compound & space group & case & method & remark & result \\
\hline
Ra$_2$CdBi$_2$ & C2/c & Zn$_\text{Cd}$, sublattice concentration 1/6 & HSE06 & doubtful: it includes the strain energy of another functional's geometry & substitutional energy 0.07 eV \\
MgMo$_3$S$_4$ & P-1 & Ca$_\text{Mg}$, sublattice concentration 1/4 & r²SCAN & - & a 6.616 Å; unit-cell edge length b 6.657 Å; unit-cell parameter c 6.756 Å; average of the 5 shortest interatomic distances from the doping site 2.700 Å; relative change in volume per atom 2.294 % \\
MnCoZn2 & P4mm & neutral Zn-on-Mn antisite, 32-atom cell & r²SCAN & - & average DOS within approximately ±0.4 eV of the Fermi level 0.484 states/eV per atom; spin polarisation near the Fermi level -22.65 %; M$_{tot}$ per cell 6.426 μ_B; highest spin moment of any atom 3.791 μ_B \\
lutetium tantalate (LuTaO$_4$) & C2/m & S$_\text{O}$ (next to 1 Lu and 2 Ta), sublattice concentration 1/24 & PBEsol & - & substitutional energy 4.03 eV \\